crystal, symmetry, case, functional, remark, highest zone-center phonon frequency [cm⁻¹]
ordered GeSe0.5Te0.5, R3m, "+3% uniaxial deformation along [1-100], cell otherwise fixed", rVV10, without LO-TO splitting, 192
Ag5Al3 intermetallic, P4/mmm, -, DFT-PBEsol, without LO-TO splitting, 274
CuNiCo4, F-43m, on the lattice of TiNiCo4, MACE-MPA-0 (machine-learned potential), without LO-TO splitting, 379
tin chloride SnCl2, C2/m, -, rVV10, without LO-TO splitting, 225
ordered ZnSe0.75Te0.25, Pmm2, strained +5.4% in shear between [100] and [001], r²SCAN+rVV10, without LO-TO splitting, 240
tantalum selenide Ta2Se3, P2_1/m, -, PET-OMat-S (machine-learned potential), without LO-TO splitting, 275
Hg3S2Se, Pmn21, -, PET-OMAD-S (machine-learned potential), without LO-TO splitting, 269
AgO5PZr, C2/c, -, DFT-r2SCAN, without LO-TO splitting, 1071
Sr2PdAg intermetallic, R3m, -, DFT-r2SCAN, without LO-TO splitting, 177
K2PbHfTe4, P2/m, at 2 GPa, BEEF-vdW, without LO-TO splitting, 165
VCrPt4, Pmmm, -1.5% uniaxial strain along [010], DFT-r2SCAN, doubtful; without LO-TO splitting, 242
Cd2SeTe2Zn, I-4m2, with the lattice vectors of Hg2ZnSeTe2, PET-MAD-S 1.6 (machine-learned potential), without LO-TO splitting, 186